First-principles data

When an In atom (bonded to 6 O; 3.45 Å from the defect) at interstitial H (charge +1; as a hydroxyl; nearest metals In at 2.6 Å, In at 2.7 Å, In at 2.8 Å, In at 2.9 Å and In at 3.1 Å) in amorphous indium-zinc oxide (5:1 In:Zn) is calculated with r2SCAN (remark: such values missed their lab check, which had only other elements; a learned potential made the glass), the indium-115 quadrupolar coupling C_Q is 102 MHz and the electric-field-gradient (EFG) asymmetry η is 0.28. When an In atom (bonded to 5 O at 2.04 to 2.16 Å) in amorphous indium-gallium oxide (2:1 In:Ga) (defect-free, melt-quenched sample 3) is calculated with r²SCAN with semicore states (remark: such values missed their lab check, which had only other elements; a learned potential made the glass), the indium-115 quadrupolar coupling C_Q is 379 MHz. When an In atom (bonded to 5 O at 2.07 to 2.22 Å) in In2O3 with an amorphous structure (defect-free, melt-quenched sample 5) is calculated with LAK on r²SCAN geometries (remark: such values missed their lab check, which had only other elements; a learned potential made the glass), the indium-115 quadrupolar coupling C_Q is 120 MHz. When an In atom (bonded to 5 O at 2.04 to 2.24 Å) in amorphous indium-zinc oxide (2:1 In:Zn) (defect-free, melt-quenched sample 4) is calculated with LAK on r²SCAN geometries (remark: such values missed their lab check, which had only other elements; a learned potential made the glass; the sign means little, as η is near 1), the indium-115 quadrupolar coupling C_Q is -232 MHz. When an In atom (bonded to 5 O at 2.08 to 2.18 Å) in amorphous indium-gallium oxide (1:1 In:Ga) (defect-free, melt-quenched sample 5) is calculated with LAK on r²SCAN geometries (remark: such values missed their lab check, which had only other elements; a learned potential made the glass), the indium-115 quadrupolar coupling C_Q is -181 MHz.